Simulation summary

r2SCAN run on AgMgBa₄ [P4/mmm] finished: average volume per atom = 47 Å³ per atom
r2SCAN run on Zn₅Eu [P6/mmm] finished: modulus of rigidity = 42.7 GPa, modulus of elasticity in tension = 107 GPa, Poisson's ratio (μ) = 0.25, density = 7.58 g/cm^3, bulk modulus B = 71.6 GPa, universal elastic anisotropy (AU) = 0.32
r2SCAN shifted to the HSE06 gap run on Ag₂SrF₁₁ [I4/mcm] finished: index of refraction at 589 nm for light polarized perpendicular to the c-axis = 2.24, n (E ∥ c, λ = 589 nm) = 2.01
r2SCAN run on Al₃Rh₄Cr [Pmmm] finished: main component Vzz of the EFG tensor at Cr = 1.02 ×10²¹ V/m², asymmetry parameter of the electric field gradient at Cr = 0.50, size of the Cr NMR quadrupolar coupling CQ = 3.69 MHz, frequency of the uppermost Cr NQR line = 1.92 MHz
r2SCAN run on Rh₆CaSbAs₃ [P6̄m2] finished: density of states at the Fermi level = 0.49 per eV per atom
r2SCAN run on PtCo₃Sc₂ [R3̄m] finished: C11 = 266 GPa, C12 = 124 GPa, C13 = 90.1 GPa, C33 = 231 GPa, C44 = 65.6 GPa, C14 = 16.0 GPa
r2SCAN run on AlZn₄La₂Ge₃ [P4̄m2] finished: absorption cross section per unit volume of a small sphere in water from 400 to 700 nm = 12 μm²/μm³, absorption cross section per unit volume of a small sphere in water from 700 to 1350 nm = 4.6 μm²/μm³
r2SCAN run on lithium beryllium phosphate (LiBePO₄) [I4̄] finished: electron DOS effective mass = 0.58 m_0, conduction band effective density of states Nc at room temperature = 1.1e+19 cm^-3, ΔE to next CB = 1.20 eV, effective hole mass = 7.2 m_0, DOS effective mass m*_DOS (holes) = 23 m_0, Nv at room temperature = 2.8e+21 cm^-3